Calculated properties

Q: What does hybrid DFT (HSE06) give for PdNiCuIn₂ (space group P3m1, trigonal)?
A: The DOS within ~0.4 eV of E_F is 0.346 states/eV per atom.

Task: estimate the r²SCAN+rVV10+SOC result for lithium on the gold site in SrCa₂Au (space group P4/mmm, tetragonal) (1 in 8).
Answer: DOS within ~0.4 eV of E_F 0.857 states/eV per atom

Task: estimate the HISS result for Fe₂B₃ (space group P6₃/mmc, hexagonal).
Answer: DOS within ~0.4 eV of E_F 0.214 states/eV per atom

Task: estimate the optB88-vdW result for Rb substituting for Cs in CsTcCl6 (space group R-3m) (1 in 4) (remark: doubtful: the average over energy may be far from the value at the Fermi level itself, and can even change the other way).
Answer: DOS within ~0.4 eV of E_F 0.862 states/eV per atom

Q: What does HISS give for magnesium on the chromium site in B1 CrN (1 in 16) (remark: not the ground state)?
A: The DOS within ~0.4 eV of E_F is 0.159 states/eV per atom, the spin polarization around the Fermi energy is 98.38 % and the maximum local spin moment is 2.678 μB.

Task: estimate the DFT (LDA) result for Zr4AsSe3S2 (space group C2/m).
Answer: DOS within ~0.4 eV of E_F 0.403 states/eV per atom

Q: What does DFT (LDA) give for Hf₃Si₂ (space group P4/mbm, tetragonal)?
A: The DOS within ~0.4 eV of E_F is 0.673 states/eV per atom.

Task: estimate the WC result for Ga substituting for Au (8-fold site) in Sr3Au9Ag2 (space group C2/m) (1 in 18).
Answer: DOS within ~0.4 eV of E_F 0.317 states/eV per atom

Q: What does r²SCAN+SOC give for neutral hydrogen in an interstitial position in Ti₂WGe₂ (space group P4/mbm, tetragonal) (30-atom cell)?
A: The DOS within ~0.4 eV of E_F is 0.411 states/eV per atom.

Q: What does DFT (LDA) give for Pt₃Sn₂ (space group Pnma, orthorhombic)?
A: The DOS within ~0.4 eV of E_F is 0.392 states/eV per atom.

Task: estimate the HISS result for a neutral germanium-on-copper antisite (12-fold site) in Ti₃Cu₄Ge₂ (space group P31m, trigonal) (27-atom cell).
Answer: DOS within ~0.4 eV of E_F 0.368 states/eV per atom

Task: estimate the r²SCAN+rVV10 result for a neutral manganese-on-copper antisite in Mn₃CuAl₄ (space group P4/mmm, tetragonal) (32-atom cell).
Answer: DOS within ~0.4 eV of E_F 0.502 states/eV per atom, spin polarization around the Fermi energy -29.98 %, total magnetic moment per cell 35.54 μB and maximum local spin moment 2.991 μB

Q: What does DFT (r2SCAN) give for a neutral Zn vacancy in SrCa2Zn2Si2 (space group R-3m) (28-atom cell)?
A: The DOS within ~0.4 eV of E_F is 0.461 states/eV per atom.

Task: estimate the DFT (PBEsol) result for Cd substituting for In in LaZn2In (space group Pmma) (1 in 8).
Answer: DOS within ~0.4 eV of E_F 0.456 states/eV per atom

Q: What does r²SCAN-L give for NiGa₂Al (space group P2₁/m, monoclinic)?
A: The DOS within ~0.4 eV of E_F is 0.266 states/eV per atom.

Task: estimate the hybrid DFT (HSE06) result for a neutral vacancy on the gallium sublattice in ZrCuGa (space group Imm2, orthorhombic) (24-atom cell).
Answer: DOS within ~0.4 eV of E_F 0.545 states/eV per atom